## Ba2Fe3Ge4Ru (C2, no. 5)
DFT (r2SCAN) results
shear modulus μ: 23 GPa
tensile modulus: 61 GPa

## CoFe4Pt3 (P4/mmm, no. 123)
DFT (r2SCAN) results
shear modulus μ: 64 GPa
tensile modulus: 174 GPa

## CsInZr6F26 (P3m1)
r2SCAN+rVV10 results
shear modulus μ: 22 GPa
tensile modulus: 56.7 GPa

## Mn2RuSn (I-4m2, no. 119)
DFT (r2SCAN) results
shear modulus μ: 71 GPa
tensile modulus: 182 GPa